According to DFT-r2SCAN, Ba4B11O20F (No. 36) has a maximum electronic contribution to the Pockels coefficient of 0.51 pm/V. According to DFT-r2SCAN, YVO2(SeO3)2 (No. 39) has a maximum electronic contribution to the Pockels coefficient of 3.47 pm/V.